Calculated properties

[PBEsol on HSE06 geometries] orthorhombic HfO2 (space group Pca21, #29), Mg at the Hf position, charge -1, spin 1/2, about C1 symmetry, nucleus: O with 3 Hf at 2.05 to 2.14 Å, 2.83 Å from the atom with the most spin (remark: this charge is never the stable one; the electron may be partly the host's own): isotropic ¹⁷O hyperfine coupling a = -1.07 MHz, axial ¹⁷O hyperfine coupling b (A∥ = a + 2b) = -3.60 MHz, quadrupole coupling eQVzz/h of ¹⁷O = -1.09 MHz, net spin on the atom (in its Voronoi cell) = 0.021 electrons
[DD-PBE0 on HSE06 geometries] corundum (Al2O3), complex of C at the Al position and Zn at the Al position, charge +2, spin 1, about C1 symmetry, nucleus: O with 4 Al at 1.86 to 2.03 Å, 2.54 Å from the atom with the most spin: isotropic ¹⁷O hyperfine coupling a = -6.52 MHz, axial ¹⁷O hyperfine coupling b (A∥ = a + 2b) = -6.36 MHz, quadrupole coupling eQVzz/h of ¹⁷O = 1.28 MHz, net spin on the atom (in its Voronoi cell) = 0.068 electrons
[PBEsol on HSE06 geometries] monoclinic ZrO2, complex of F at the O position and Ga at the Zr position, charge -1, spin 1/2, on the O site with 3 Zr at a mean 2.09 Å, about C1 symmetry, nucleus: O with 1 Ga at 2.04 Å and 3 Zr at 2.13 to 2.25 Å, 2.04 Å from the atom with the most spin (remark: this charge is never the stable one): isotropic ¹⁷O hyperfine coupling a = -45.7 MHz, axial ¹⁷O hyperfine coupling b (A∥ = a + 2b) = -3.43 MHz, quadrupole coupling eQVzz/h of ¹⁷O = -2.25 MHz, net spin on the atom (in its Voronoi cell) = 0.035 electrons